We ran r²SCAN on La4Mg3Rh2 (P2/m) and found that its ρ(300 K) for 8 nm × 8 nm wire (r2SCAN, SOC-corrected where applicable) is 73.2 micro-ohm cm, its electron Drude lifetime τ_D at T = 300 K from r2SCAN, with spin–orbit correction if any is 7.7 fs, its r2SCAN Ziman electron-phonon resistivity at 77 K, SOC-corrected where applicable is 19.53 micro-ohm cm, its bare plasma frequency from the r2SCAN functional, after any correction for spin-orbit effects is 2.63 eV, its temperature coefficient of resistivity (TCR) due to electron-phonon scattering at 300 K is 0.343 % per K and its resistivity anisotropy ρ_max/ρ_min (r2SCAN, with any spin-orbit correction) is 2.87.
When the Ti-Cu-Ga compound Ti4CuGa5 (P4/m) is calculated with r²SCAN, the ρ(300 K) for 8 nm × 8 nm wire (r2SCAN, SOC-corrected where applicable) is 62.8 micro-ohm cm, the electron Drude lifetime τ_D at T = 300 K from r2SCAN, with spin–orbit correction if any is 11.1 fs, the r2SCAN Ziman electron-phonon resistivity at 77 K, SOC-corrected where applicable is 5.86 micro-ohm cm, the bare plasma frequency from the r2SCAN functional, after any correction for spin-orbit effects is 3.10 eV, the d ln ρ_e-ph/dT at T = 300 K (r2SCAN, SOC-corrected where applicable) is 0.378 % per K and the ratio of the resistivity along the least conductive direction to that along the most conductive is 1.26.
When Mg5Rh6Ge (magnesium rhodium germanide) (Immm) is calculated with r²SCAN, the ρ(300 K) for 8 nm × 8 nm wire (r2SCAN, SOC-corrected where applicable) is 18.8 micro-ohm cm, the electron Drude lifetime τ_D at T = 300 K from r2SCAN, with spin–orbit correction if any is 26.5 fs, the r2SCAN Ziman electron-phonon resistivity at 77 K, SOC-corrected where applicable is 1.02 micro-ohm cm, the bare plasma frequency from the r2SCAN functional, after any correction for spin-orbit effects is 5.35 eV, the d ln ρ_e-ph/dT at T = 300 K (r2SCAN, SOC-corrected where applicable) is 0.363 % per K and the resistivity anisotropy ρ_max/ρ_min (r2SCAN, with any spin-orbit correction) is 1.03.
We ran r²SCAN on Zr5N2 (C2/c) and found that its ρ(300 K) for 8 nm × 8 nm wire (r2SCAN, SOC-corrected where applicable) is 105.9 micro-ohm cm, its electron Drude lifetime τ_D at T = 300 K from r2SCAN, with spin–orbit correction if any is 10.6 fs, its r2SCAN Ziman electron-phonon resistivity at 77 K, SOC-corrected where applicable is 12.41 micro-ohm cm, its bare plasma frequency from the r2SCAN functional, after any correction for spin-orbit effects is 2.18 eV, its d ln ρ_e-ph/dT at T = 300 K (r2SCAN, SOC-corrected where applicable) is 0.389 % per K and its ratio of the resistivity along the least conductive direction to that along the most conductive is 1.36.
We ran r²SCAN on Sc2ZrN3 (C2/m) (spin-orbit: if heavy) and found that its ρ(300 K) for 8 nm × 8 nm wire (r2SCAN, SOC-corrected where applicable) is 28.3 micro-ohm cm.
We ran r²SCAN on the Zr-Tc-In compound Zr3Tc2In (P4/mmm) and found that its ρ(300 K) for 8 nm × 8 nm wire (r2SCAN, SOC-corrected where applicable) is 33.3 micro-ohm cm, its electron Drude lifetime τ_D at T = 300 K from r2SCAN, with spin–orbit correction if any is 12.5 fs, its r2SCAN Ziman electron-phonon resistivity at 77 K, SOC-corrected where applicable is 3.26 micro-ohm cm, its bare plasma frequency from the r2SCAN functional, after any correction for spin-orbit effects is 4.17 eV, its d ln ρ_e-ph/dT at T = 300 K (r2SCAN, SOC-corrected where applicable) is 0.365 % per K and its ratio of the resistivity along the least conductive direction to that along the most conductive is 2.80.
We ran r²SCAN on Ba5Mg4Ag4 (I4/m) and found that its ρ(300 K) for 8 nm × 8 nm wire (r2SCAN, SOC-corrected where applicable) is 56.9 micro-ohm cm, its Drude relaxation time at 300 K is 8.5 fs, its r2SCAN Ziman electron-phonon resistivity at 77 K, SOC-corrected where applicable is 16.26 micro-ohm cm, its plasma energy ħω_p (r2SCAN) is 2.77 eV, its d ln ρ_e-ph/dT at T = 300 K (r2SCAN, SOC-corrected where applicable) is 0.343 % per K and its resistivity anisotropy ρ_max/ρ_min (r2SCAN, with any spin-orbit correction) is 2.27.
When B2 N3 Ni2 Pr3 (I4/mmm) is calculated with r²SCAN, the ρ(300 K) for 8 nm × 8 nm wire (r2SCAN, SOC-corrected where applicable) is 56.0 micro-ohm cm, the electron Drude lifetime τ_D at T = 300 K from r2SCAN, with spin–orbit correction if any is 6.2 fs, the r2SCAN Ziman electron-phonon resistivity at 77 K, SOC-corrected where applicable is 4.31 micro-ohm cm, the bare plasma frequency from the r2SCAN functional, after any correction for spin-orbit effects is 3.96 eV, the d ln ρ_e-ph/dT at T = 300 K (r2SCAN, SOC-corrected where applicable) is 0.430 % per K and the ratio of the resistivity along the least conductive direction to that along the most conductive is 2.16.
When C3 N1 Ti4 (R-3m) is calculated with r²SCAN, the ρ(300 K) for 8 nm × 8 nm wire (r2SCAN, SOC-corrected where applicable) is 30.3 micro-ohm cm, the electron Drude lifetime τ_D at T = 300 K from r2SCAN, with spin–orbit correction if any is 18.1 fs, the r2SCAN Ziman electron-phonon resistivity at 77 K, SOC-corrected where applicable is 0.58 micro-ohm cm, the bare plasma frequency from the r2SCAN functional, after any correction for spin-orbit effects is 4.42 eV, the temperature coefficient of resistivity (TCR) due to electron-phonon scattering at 300 K is 0.522 % per K and the resistivity anisotropy ρ_max/ρ_min (r2SCAN, with any spin-orbit correction) is 1.67.
We ran r²SCAN on Ho5AsS5 (C2/m) and found that its ρ(300 K) for 8 nm × 8 nm wire (r2SCAN, SOC-corrected where applicable) is 35.3 micro-ohm cm, its electron Drude lifetime τ_D at T = 300 K from r2SCAN, with spin–orbit correction if any is 12.5 fs, its phonon-limited electrical resistivity at 77 K from the Ziman formula is 3.86 micro-ohm cm, its bare plasma frequency from the r2SCAN functional, after any correction for spin-orbit effects is 3.99 eV, its d ln ρ_e-ph/dT at T = 300 K (r2SCAN, SOC-corrected where applicable) is 0.365 % per K and its resistivity anisotropy ρ_max/ρ_min (r2SCAN, with any spin-orbit correction) is 1.53.
We ran r²SCAN on A15 Mo3Ge (Pm-3n) and found that its ρ(300 K) for 8 nm × 8 nm wire (r2SCAN, SOC-corrected where applicable) is 27.4 micro-ohm cm, its electron Drude lifetime τ_D at T = 300 K from r2SCAN, with spin–orbit correction if any is 9.5 fs, its r2SCAN Ziman electron-phonon resistivity at 77 K, SOC-corrected where applicable is 1.74 micro-ohm cm, its bare plasma frequency from the r2SCAN functional, after any correction for spin-orbit effects is 5.80 eV, its d ln ρ_e-ph/dT at T = 300 K (r2SCAN, SOC-corrected where applicable) is 0.379 % per K and its resistivity anisotropy ρ_max/ρ_min (r2SCAN, with any spin-orbit correction) is 1.00.
We ran r²SCAN on the Li-Sc-Cu compound LiSc3Cu8 (R3m) and found that its ρ(300 K) for 8 nm × 8 nm wire (r2SCAN, SOC-corrected where applicable) is 39.2 micro-ohm cm, its Drude relaxation time at 300 K is 11.1 fs, its r2SCAN Ziman electron-phonon resistivity at 77 K, SOC-corrected where applicable is 4.18 micro-ohm cm, its plasma energy ħω_p (r2SCAN) is 4.02 eV, its d ln ρ_e-ph/dT at T = 300 K (r2SCAN, SOC-corrected where applicable) is 0.364 % per K and its resistivity anisotropy ρ_max/ρ_min (r2SCAN, with any spin-orbit correction) is 1.07.
When the Ca-Cu-Cd compound CaCuCd2 (Cmcm) is calculated with r²SCAN, the ρ(300 K) for 8 nm × 8 nm wire (r2SCAN, SOC-corrected where applicable) is 25.2 micro-ohm cm, the Drude relaxation time at 300 K is 14.4 fs, the r2SCAN Ziman electron-phonon resistivity at 77 K, SOC-corrected where applicable is 2.77 micro-ohm cm, the plasma energy ħω_p (r2SCAN) is 4.87 eV, the d ln ρ_e-ph/dT at T = 300 K (r2SCAN, SOC-corrected where applicable) is 0.349 % per K and the resistivity anisotropy ρ_max/ρ_min (r2SCAN, with any spin-orbit correction) is 1.67.
We ran r²SCAN on La2GeAs (Cmcm) and found that its ρ(300 K) for 8 nm × 8 nm wire (r2SCAN, SOC-corrected where applicable) is 86.8 micro-ohm cm, its electron Drude lifetime τ_D at T = 300 K from r2SCAN, with spin–orbit correction if any is 11.0 fs, its r2SCAN Ziman electron-phonon resistivity at 77 K, SOC-corrected where applicable is 17.32 micro-ohm cm, its bare plasma frequency from the r2SCAN functional, after any correction for spin-orbit effects is 2.24 eV, its d ln ρ_e-ph/dT at T = 300 K (r2SCAN, SOC-corrected where applicable) is 0.348 % per K and its ratio of the resistivity along the least conductive direction to that along the most conductive is 2.01.
We ran r²SCAN on Pd5P (palladium phosphide) (C2/m) and found that its ρ(300 K) for 8 nm × 8 nm wire (r2SCAN, SOC-corrected where applicable) is 30.3 micro-ohm cm, its electron Drude lifetime τ_D at T = 300 K from r2SCAN, with spin–orbit correction if any is 12.8 fs, its r2SCAN Ziman electron-phonon resistivity at 77 K, SOC-corrected where applicable is 3.76 micro-ohm cm, its bare plasma frequency from the r2SCAN functional, after any correction for spin-orbit effects is 4.45 eV, its d ln ρ_e-ph/dT at T = 300 K (r2SCAN, SOC-corrected where applicable) is 0.352 % per K and its resistivity anisotropy ρ_max/ρ_min (r2SCAN, with any spin-orbit correction) is 1.24.
When CuIn2Se4 (copper indium selenide) (I-4) is calculated with r²SCAN, the ρ(300 K) for 8 nm × 8 nm wire (r2SCAN, SOC-corrected where applicable) is 97.5 micro-ohm cm, the electron Drude lifetime τ_D at T = 300 K from r2SCAN, with spin–orbit correction if any is 11.6 fs, the r2SCAN Ziman electron-phonon resistivity at 77 K, SOC-corrected where applicable is 14.02 micro-ohm cm, the plasma energy ħω_p (r2SCAN) is 2.51 eV, the d ln ρ_e-ph/dT at T = 300 K (r2SCAN, SOC-corrected where applicable) is 0.346 % per K and the resistivity anisotropy ρ_max/ρ_min (r2SCAN, with any spin-orbit correction) is 1.07.